We ran r2SCAN on SrPdGa [P21/c] and found that its average Bader volume of Sr is 20.1 Å^3, its average Bader volume of Pd is 27.7 Å^3 and its average Bader volume of Ga is 23.5 Å^3.